We ran r2SCAN on Sc2CH2 (space group P-3m1) (-0.5% biaxial strain in the (0001) plane) and found that its lowest Γ-point phonon frequency excluding acoustic modes (imaginary reported as negative) is 217.1 cm^-1.

When Sr2RuAlO6 (space group Fm-3m) (+1.5% biaxial strain in the (001) plane) is calculated with r2SCAN (remark: not the ground state), the lowest Γ-point phonon frequency excluding acoustic modes (imaginary reported as negative) is -50.99 cm^-1.